Computed values

compound, symmetry, method, density [g/cm³], energy above competing phases [meV/atom], cohesive energy [eV/atom], experimental value
half-Heusler ZrNiSn, F-43m, r²SCAN, 7.81, -204, 5.29, "density 7.81 g/cm³ (MgAgAs type, X-ray density, X-ray powder diffraction)"